Simulation summary

BaCd2WN4 [I-42m, #121], face: (0 0 1) | DFT (r2SCAN) | {001} Wulff area fraction: 7 %